DFT results

According to r2SCAN ΔSCF, an O atom (neighbours Ga at 1.89 Å (which has 4 O), Zn at 1.96 Å (4 O), Zn at 2.02 Å (4 O), Ga at 2.09 Å (3 O); 3.23 Å from the defect) at an O vacancy holding one H (charge -1; as H on metal; the missing O was bonded to 2 Ga and 1 Zn; nearest metals Ga at 1.6 Å, Zn at 1.7 Å, Ga at 2.1 Å, Ga at 3.1 Å and Zn at 3.5 Å) in a-InGaZnO4 obtained at a quenching rate of 3 K ps⁻¹ (remark: not checked against measurements; a learned potential made the glass; it may ionize in a larger cell; metals trap two of the electrons, and in HSE06 such forms are almost never as stable as charge +1; without the cell's charged background, about 0.2 eV higher per unit of positive charge) has an O 1s core-level binding energy shift relative to the O average in the defect-free film of 0.44 eV.
At the r2SCAN ΔSCF on r2SCAN+rVV10 geometries level, an O atom (bonded to H and C, and to Si of the surface) of intact adsorbed MeOH on dried amorphous SiO2 surface with strained, exposed Si and a free OH density of 1.4 nm⁻² (adsorbed at a surface density of 0.69 × 10¹⁴ per cm²) (remark: not checked against measurements; one small patch, and a learned potential made the glass; the surface is metastable, as it has a lower form) shows a shift in oxygen 1s binding energy from that of oxygen bonded to hydrogen and carbon in methanol vapour of 2.43 eV, an initial-state part of the O 1s shift (relative to O bonded to H and C in gaseous MeOH) of 3.77 eV and a final-state (screening) part of the O 1s shift (relative to O bonded to H and C in gaseous MeOH) of -1.34 eV.
According to HSE06 ΔSCF on r2SCAN geometries, an O atom (neighbours Ga at 1.80 Å (which has 4 O), In at 2.06 Å (4 O), Zn at 2.06 Å (5 O); 3.22 Å from the defect) at an O vacancy (charge 0; the missing O was bonded to 3 In and 1 Ga; nearest metals Ga at 1.6 Å, In at 1.8 Å, In at 2.4 Å, In at 2.7 Å and In at 3.4 Å) in non-crystalline In–Ga–Zn oxide with [In]:[Ga]:[Zn] = 3:1:1 (remark: not checked against measurements; a learned potential made the glass) has an O 1s core-level binding energy shift relative to the O average in the defect-free film of -0.14 eV.